## rhombohedral Ga3PO7 [R3m]
GGA-PBEsol results
highest phonon frequency at q = 0 for the cell used in the calculation: 1108 cm-1

## Cs2MgICl3 [Immm]
PET-OMAD-S (machine-learned potential) results
highest phonon frequency at q = 0 for the cell used in the calculation: 260.9 cm-1